First-principles data

Compound & Symmetry & Case & experiment & Theory & Remark & Result \\
\hline
diamond cubic Si & Fd-3m & (110) surface, 7.7 Å film, hydrogen-capped & - & PBE & - & IP 4.8 eV \\
alpha-magnesium chloride & R-3m & - & band gap 9.2 eV & HSE06 & - & theoretical lowest direct band-gap energy E_dir 7.032 eV \\
hexagonal lanthanum chloride & - & Se_Cl center, 1 out of 18 & - & PBEsol & doubtful: it includes the strain energy of another functional's geometry & substitution energy 3.1 eV \\
Ga2SeS & P-6m2 & Sb_Se center, 1 out of 8 & - & LDA & doubtful & net spin magnetization integrated over the cell 0.275 Bohr magnetons; largest local spin magnetic moment μ_spin 0.061 Bohr magnetons \\
YAl2 & Fd-3m & Zr substituting for Y, 1 in 8 & - & r2SCAN & - & electronic density of states near the Fermi level (within about 0.4 eV) 0.441 states/eV per atom \\
MgCdI4 & - & 2D slab & - & HSE06 & doubtful: it includes the strain energy of another functional's geometry & E_mix (reference: CdI2 and MgI2 sheets of the same type) 3.490 meV/atom \\
rock salt barium sulfide (110) surface & - & film thickness 20.2 Å & BaS (cubic, Fm-3m): electron affinity 0.84 eV (800 K) & PBEsol & - & electron affinity 2.3 eV \\
marcasite-type osmium diphosphide (010) surface & - & film thickness 14.7 Å & - & PBEsol & - & electron affinity 5.0 eV \\
PtAl (110) surface & P4/mmm & film thickness 9.0 Å & - & PBEsol & - & electronic density of states near the Fermi level (within about 0.2 eV) 0.313 states/eV per atom \\
MgBi2TiS6 & R3 & Cd_Bi center (site 2 of 2), 1 out of 6 & - & MACE-MPA-0 (machine-learned potential) & - & substitution energy 0.2 eV \\
Hf3TaS3Se5 & Pm & 2D slab, layer number N = 1 & - & PBE+D3(BJ) & - & work function Φ 5.1 eV \\
HfTiSi4 & Amm2 & (010) surface, 7.2 Å film & - & AM05 & doubtful: it includes the strain energy of another functional's geometry & surface energy 2.2 J/m^2 \\
RuO2 & P42/mnm & neutral N interstitial, 24-atom cell, Ru-rich & - & PBEsol & - & formation enthalpy 3.6 eV \\
BiSbSeTe2 & P2/m & 2D slab, layer number N = 1 & - & r2SCAN+rVV10 & - & IP 5.3 eV \\
Mg2Zn3O5 & Imm2 & N substituting for O (next to 3 Mg and 1 Zn), 20% N & - & PBEsol & doubtful: the moment doesn't fit the electron count, so bands are partly filled on this k-mesh & net spin magnetization integrated over the cell 0.714 Bohr magnetons; largest local spin magnetic moment μ_spin 0.353 Bohr magnetons \\
In & Im-3m & (111) surface, 4.3 Å film & In (I4/mmm): mean surface energy 0.6 J/m² & r2SCAN & - & surface energy 0.5 J/m^2 \\
Th4AsP3Te4 & I-42m & - & - & LDA & doubtful: it includes the strain energy of another functional's geometry & mixing energy relative to ThAsTe and ThPTe in the P4/nmm structure 3.141 meV/atom \\
NbWMo & Fmm2 & - & - & LDA & - & a-axis lattice constant 3.159 angstrom; b lattice parameter 4.487 angstrom; lattice parameter c 13.40 angstrom; density 13.03 g/cm³; mean nearest-neighbor separation 2.701 angstrom; shortest interatomic distance 2.679 angstrom \\
FeS & P4/nmm & sheet, 4 layers & - & PBE+D3(BJ) & doubtful & electronic density of states near the Fermi level (within about 0.2 eV) 0.517 states/eV per atom \\
TiAs & P63/mmc & - & - & PBE & - & V/N 17 Å^3/atom \\
InGaN2 & - & (010)-oriented film, ≈12-Å-thick layer with the outermost In substituted by Sc, indices in the ordered crystal's lattice basis & - & PBEsol & - & IP 3.5 eV \\
Hf3ZrSn4S8Se8 & - & 2D slab & - & PBE & doubtful & electronic density of states near the Fermi level (within about 0.4 eV) 0.139 states/eV per atom \\
CdSnPAs & R3m & (11-20) surface, 6.4 Å film & - & PET-OMat-S (machine-learned potential) & - & surface energy 0.4 J/m^2 \\
TiNiGe (001) surface & Pnma & film thickness 3.5 Å & - & BLYP & doubtful: it includes the strain energy of another functional's geometry & surface energy 1.3 J/m^2 \\